DFT results

Crystal & Space group & System & Theory & Result \\
\hline
wurtzite GaN & P63mc & S on N's site next to a vacancy of N, charge +1, spin 1/2, about C1 symmetry, nucleus: Ga with 4 N at 1.94 to 1.95 Å, 3.16 Å from the atom with the most spin & DD-PBE0 on HSE06 geometries & e²qQ/h for ⁶⁹Ga 5.03 MHz; ∫(ρ↑ − ρ↓) dV over the atom's Voronoi cell 0.009 electrons \\
β-Ga2O3 & C2/m & F on O's site next to Fe on Ga's site, charge +1, spin 5/2, on the O site with 3 Ga at a mean 1.91 Å and the Ga site with 6 O at a mean 2.00 Å, about C1 symmetry, nucleus: Ga with 4 O at 1.83 to 1.86 Å, 3.35 Å from the atom with the most spin & HSE06 hybrid DFT & e²qQ/h for ⁶⁹Ga 15.5 MHz; η_EFG 0.68; ∫(ρ↑ − ρ↓) dV over the atom's Voronoi cell 0.007 electrons; s-orbital spin population in the atom's PAW sphere 0.002 electrons; Np↑ − Np↓ in the atom's PAW sphere 0.004 electrons; d-orbital spin population in the atom's PAW sphere 0.003 electrons \\